Task: estimate the r²SCAN+rVV10 result for Pt substituting for Ni in ilmenite NiTiO3 (R-3) (1 in 8) (remark: not the ground state; doubtful: it includes the strain energy of another functional's geometry).
Answer: substitution energy 3.97 eV

Task: estimate the PET-OMat-S (machine-learned potential) result for a Mn atom occupying a Re lattice site (MnRe) (6-fold site) in MgZn2-type TmRe2 (1 in 24).
Answer: substitution energy 0.39 eV